Computed values

YPbPS in P4/mmm, (1 1 0) slab, film 11.6 angstroms in thickness by DFT (PBEsol) (remark: doubtful) -> density of states within about 0.2 eV of the Fermi level 0.073 states/eV per atom